DFT results

PBEsol ΔSCF on HSE06 geometries predicts that a Si atom (bonded to 4 Si at 2.34 to 2.35 Å; 2.6 Å from the defect's centre; 8.8 Å into the Si from the interface) at interstitial H (charge -1; 8.9 Å into the Si from the interface) in a stack of structural model 3 of SiO2 on (001)-oriented Si (remark: atoms' shifts narrowly missed their lab check; one small model of the interface; the frozen core made Si's shifts 12% too large in test molecules) has a Si 2p core-level shift relative to the same atom in the defect-free structure of -0.52 eV, a Si 2p initial-state shift referenced to the same atom without the defect of -0.48 eV and a core-hole screening contribution to the Si 2p shift with respect to the same atom in the absence of the defect of -0.04 eV.